Calculated properties

r²SCAN run on Ta2TiNb3C6 (P3m1) finished: E_f = -0.23 eV per atom